Simulation summary

r2SCAN+rVV10 predicts that a gain peak (mostly the twist of NH2 bonded to two Si; the lower in wavenumber of 2 such) in the infrared difference spectrum (after less before, reacting groups only, field normal to the surface, 20 cm-1 line width) of the step N-H* + MoF6 → N-MoF5* + HF on (0001) surface of β-Si3N4 bearing 6.0 NH2 and 6.0 NH per square nanometer (1.5 nm² cell) (remark: such values missed their lab check in r2SCAN+rVV10; the product may have lower forms) has a harmonic wavenumber of 1105 cm-1.
r2SCAN+rVV10 gives the band of the bend of OH bonded to Hf and Si (one mode per cell) at the reacting site after the step Hf-O-H* + SiCl4 → Hf-O-SiCl3* + HCl (earlier: HfCl4 binds at O-H and loses Cl as HCl, then H2O replaces the grafted group's Cl with OH, releasing HCl (three times)) on OH-terminated α-cristobalite SiO2(101) with 4.9 single Si-OH groups per nm² (1.6 nm² cell) (remark: such values missed their lab check in r2SCAN+rVV10; the product may have lower forms) a harmonic wavenumber of 1018 cm-1.
rev-vdW-DF2 predicts that the band of the bend of SiH bonded to Ge and two Si (2 modes per cell) at the reacting site before the step GeH3* → GeH* + H2(g) (at two bonded surface atoms (Ge-GeH3 and Ge-H)) on otherwise H-terminated Si(110) (1.3 nm² cell) has a harmonic wavenumber (intensity-weighted mean) of 606 cm-1.
r2SCAN+rVV10 predicts that the band of the O-H stretch of OH bonded to two Al (the lower in wavenumber of 2 such; one mode per cell) at the reacting site before the step O-H* + SiMe2(NMe2)2 → O-SiMe2(NMe2)* + HNMe2 on surface-hydroxylated α-Al2O3(0001) with bridge-bonded OH at an areal density of 15.3 nm⁻² (1.4 nm² cell) (remark: such values missed their lab check in r2SCAN+rVV10) has a harmonic wavenumber of 3806 cm-1, an anharmonic wavenumber (Morse estimate) of 3619 cm-1 and a harmonic wavenumber with D in place of H of 2769 cm-1.
r2SCAN+rVV10 predicts that the band of the bend of OH bonded to Hf (one mode per cell) at the reacting site before the step O-H* + HfCl4 → O-HfCl3* + HCl on hydroxylated monoclinic HfO2(-111), with 2.3 terminal OH and 2.3 bridging OH per nm² (1.3 nm² cell) (remark: such values missed their lab check in r2SCAN+rVV10) has a harmonic wavenumber of 692 cm-1.
rev-vdW-DF2 gives the band of the Hf-N stretch of N bonded to two C and Hf (mixed with the skeletal bend at CH2 bonded to C and N; the 3rd highest in wavenumber of 3 such; one mode per cell) at the reacting site after the step O-H* + Hf(NEtMe)4 → O-Hf(NEtMe)3* + HNEtMe on Ge(100)-2×1 saturated with one OH and one H per dimer (OH groups aligned on one side of the row) (1.3 nm² cell) (remark: the product may have lower forms) a harmonic wavenumber of 390 cm-1.
DFT-PBEsol gives the band of the skeletal bend at N bonded to two C and Hf (mixed with the rock of CH3 bonded to C; antisymmetric Hf-N stretch of N bonded to two C and Hf; one mode per cell) at the reacting site after the step N-H* + Hf(NEtMe)4 → N-Hf(NEtMe)3* + HNEtMe on AlN(10-10), with one NH2 on each top Al and one H on each top N (0.9 nm² cell) (remark: the product may have lower forms) a harmonic wavenumber of 532 cm-1.
DFT-r2SCAN predicts that the complex formed by a hydrogen interstitial defect and a hydrogen interstitial defect in 4H-silicon carbide (4H polytype, charge 0, C3v symmetry, local vibrational mode: the highest of 3, mainly a stretch of H-H) has a harmonic wavenumber of 4079 cm-1 and a harmonic wavenumber (D in place of H at both of the defect's H) of 2886 cm-1.
HSE06 at r2SCAN's lattice predicts that Ca on Ga's site next to Li on Ga's site in wurtzite GaN (space group P63mc) (charge -2, Cs symmetry, local vibrational mode: the 2nd highest of 5 found about its light atoms, mainly a stretch of N-Li, in a phonon gap) (remark: its lab check passed, but had no case like this; the defect has a further local mode, which wasn't calculated; further local modes may be missing) has a harmonic wavenumber of 457 cm-1.
r2SCAN+rVV10 predicts that the band of the O-H stretch of OH bonded to Hf and In (one mode per cell) at the reacting site after the step O-H* + HfCl4 → O-HfCl3* + HCl on hydroxyl-bearing (111) face of In2O3 (bixbyite structure) with 3.4 OH per nm² in bridging sites (1.8 nm² cell) (remark: such values missed their lab check in r2SCAN+rVV10; the product may have lower forms) has a harmonic wavenumber of 3760 cm-1, an anharmonic wavenumber (Morse estimate) of 3573 cm-1 and a harmonic wavenumber with D in place of H of 2736 cm-1.
ωB97X-D3(BJ) predicts that gaseous ZnFCl (name: chlorofluorozinc) has a harmonic wavenumber (mode 1 of 4 in ascending order) of 134 cm-1, a harmonic wavenumber (mode 2 of 4 in ascending order) of 138 cm-1, a harmonic wavenumber (mode 3 of 4 in ascending order) of 422 cm-1 and a harmonic wavenumber (mode 4 of 4 in ascending order) of 698 cm-1.
ωB97X-D3(BJ) predicts that gaseous NiF(OH)⁻ (doublet, anion of: fluoro(hydroxo)nickel) has a harmonic wavenumber (mode 1 of 6 in ascending order) of 139 cm-1, a harmonic wavenumber (mode 2 of 6 in ascending order) of 193 cm-1, a harmonic wavenumber (mode 3 of 6 in ascending order) of 485 cm-1, a harmonic wavenumber (mode 4 of 6 in ascending order) of 612 cm-1, a harmonic wavenumber (mode 5 of 6 in ascending order) of 702 cm-1 and a harmonic wavenumber (mode 6 of 6 in ascending order) of 3848 cm-1.
RPBE at r2SCAN's lattice predicts that a hydrogen interstitial defect in rhombohedral LAO (charge +1, C1 symmetry, local vibrational mode: the 3rd highest of 3, a bend or wag of H across its bond to O) has a harmonic wavenumber of 943 cm-1.
ωB97X-D3(BJ) gives gaseous SnBr3⁻ (singlet, anion of: tin tribromide) a harmonic wavenumber (mode 1 of 6 in ascending order) of 63 cm-1, a harmonic wavenumber (mode 2 of 6 in ascending order) of 64 cm-1, a harmonic wavenumber (mode 3 of 6 in ascending order) of 84 cm-1, a harmonic wavenumber (mode 4 of 6 in ascending order) of 205 cm-1, a harmonic wavenumber (mode 5 of 6 in ascending order) of 205 cm-1 and a harmonic wavenumber (mode 6 of 6 in ascending order) of 224 cm-1.